## SnZn₃Ca₄ [R-3m], gallium dopant on a zinc site (8-fold site), 1/12 substitution
DFT (PBEsol) results
substitution energy E_sub: -0.7 eV

## CoRhTa₄ [P4/mcc], iron dopant on a cobalt site, 1/4 substitution
HSE06 hybrid DFT results
substitution energy E_sub: 1.1 eV

## 4H-zinc monosulfide, germanium dopant on a sulfur site (site 1 of 2), 1/16 substitution
r²SCAN+D3(BJ)-ATM results
substitution energy E_sub: 4.6 eV

## Au5AgGa2 [I4/mcm], Cu substituting for Ag, 1 in 4
MACE-MPA-0 (machine-learned potential) results
substitution energy E_sub: 0.1 eV

## Sr-åkermanite (distrontium magnesium disilicate) [P-42₁m], rubidium dopant on a strontium site, 1/8 substitution
PET-OMat-S (machine-learned potential) results
substitution energy E_sub: 3.8 eV

## Ga₃Nb₃Ti₇Sb₃ [P-62m], lead dopant on an antimony site, 1/6 substitution
r2SCAN meta-GGA results
substitution energy E_sub: 1.3 eV

## In₂Pt₃ [P6₃/mmc], bismuth dopant on a platinum site, 1/24 substitution
SevenNet-l3i5 (machine-learned potential) results
substitution energy E_sub: 1.6 eV

## alpha-GeTe [R3m], Mg substituting for Ge, 1 in 16
PET-OMat-S (machine-learned potential) results
substitution energy E_sub: -1.3 eV